Computed values

Formula & Symmetry & Case & Functional & Result & measured \\
\hline
chalcopyrite ZnSiAs2 & I-42d & +2.4% uniaxial strain along [001] & HSE & calculated electronic band gap 1.92 eV & unstrained ZnSiAs2 (chalcopyrite, I-42d): band gap 1.7 eV (298 K) \\
MnSn2 & I4/mcm & -1.2% biaxial strain in the (110) plane & r²SCAN & density of states N(E) averaged over approximately EF ± 0.2 eV 0.646 states/eV per atom; spin polarisation of the electronic states near the Fermi level -37.60 %; maximum site-projected spin moment 3.628 μB; strain energy per atom 2.305 meV/atom; mean in-plane stress (negative in compression) -1.205 GPa & unstrained MnSn2 (I4/mcm): ordered moment 2.33 μB (for Mn) \\
IrNi3Ge2Si2 & No. 38 & - & MS2 & density of states N(E) averaged over approximately EF ± 0.2 eV 0.183 states/eV per atom & - \\
YbI2 & No. 58 & +5.4% shear strain between [001] and [100] & GGA-PBEsol & median optical transition energy 6.493 eV; strain energy per atom 2.604 meV/atom; τ 0.398 GPa & - \\
Pb3Si13 & No. 160 & - & PET-OMat-S (machine-learned potential) & atomic volume 23.8 Å³ per atom & - \\
La2PdNiBi2 & No. 187 & - & r²SCAN & atomic volume 25.9 Å³ per atom & - \\
C10H4I2N4S4 & No. 14 & - & rVV10 & direction-averaged hole mass mh (harmonic mean) 0.848 m₀; VRH shear modulus G 4.60 GPa; Young's modulus (Voigt–Reuss–Hill average) 12.36 GPa; VRH Poisson's ratio 0.345 & - \\
SnGe4S3Te2 & No. 160 & +0.8% biaxial strain in the (0001) plane & TPSS & calculated electronic band gap 0.46 eV & - \\